DFT results

When AlCo₂Nb₂Sb [I4̄2d] is calculated with r²SCAN, the average on-site harmonic force constant for niobium is 226 N/m, the average on-site harmonic force constant for cobalt is 205 N/m, the average on-site harmonic force constant for aluminum is 156 N/m and the average on-site harmonic force constant for antimony is 230 N/m.